{"formula": "unpassivated In0.5Ga0.5As(110) surface", "case": "etch step COF2(g) → COF (on 1 As) + F (on 1 In) (COF2 breaking its C-F bond), simulation box with 1.46 nm² in-plane area", "xc": "HSE06-D3(BJ)//r2SCAN+rVV10", "remark": "not checked against measurements; the alloy is an ordered stand-in; the path starts from an adduct; the saddle covers only a later part of the step; the saddle covers only part of the step", "activation energy of the reverse reaction [eV]": 0.46}